Crystal, Symmetry, Theory, Result
Rb2HgB9Se9, P-1, r²SCAN shifted to the HSE06 gap, refractive index extrapolated to infinite wavelength 2.12; high-frequency relative permittivity 4.51; index of refraction at 589 nm 2.24; birefringence in the long-wavelength limit 0.179; birefringence value (Δn) at λ = 589 nm 0.229; Abbe number Vd 12
Y6P5Br, C2/m, DFT-r2SCAN, average QTAIM atomic volume of Y 15.4 Å^3; average QTAIM atomic volume of P 31.2 Å^3; average QTAIM atomic volume of Br 29.8 Å^3
HgGa2Se2, R-3m, r²SCAN+rVV10, EFG Vzz (Ga) -8.76 ×10²¹ V/m²; Ga quadrupolar asymmetry parameter ηQ 0.00; magnitude of CQ(Ga) 36.2 MHz; highest zero-field quadrupole resonance frequency of the Ga nuclei 18.1 MHz; EFG Vzz (Se) -9.28 ×10²¹ V/m²; Se quadrupolar asymmetry parameter ηQ 0.00
LaAu2Al4Si, P4/nmm, DFT-r2SCAN, average interband dielectric loss factor ε″ over the 800–2500 nm band 30